Simulation summary

When Se substituting for As in BaMgAsH [P3m1] (1 in 9) is calculated with r²SCAN, the a-axis length is 4.487 Å, the cell parameter along the c axis is 5.231 Å, the average bond length at the dopant site (3 nearest neighbors) is 2.687 Å and the ΔV_atom/V_atom is 1.326 %.

We ran r²SCAN on trigonal Y3C2 [#164] and found that its a-axis length is 3.634 Å, its cell parameter along the c axis is 9.306 Å, its volumetric mass density is 4.535 g cm⁻³, its average nearest-neighbor distance is 2.436 Å and its shortest interatomic distance d_min is 2.385 Å.

We ran r²SCAN on orthorhombic NiHfGe2 [#31] and found that its a-axis length is 3.881 Å, its b-axis lattice constant is 6.069 Å, its cell parameter along the c axis is 5.438 Å, its volumetric mass density is 9.916 g cm⁻³, its average nearest-neighbor distance is 2.465 Å and its shortest interatomic distance d_min is 2.384 Å.

When SrLaFeSnO6 [Pc] is calculated with r²SCAN (remark: not the ground state), the a-axis length is 5.641 Å, the b-axis lattice constant is 5.678 Å and the cell parameter along the c axis is 9.765 Å.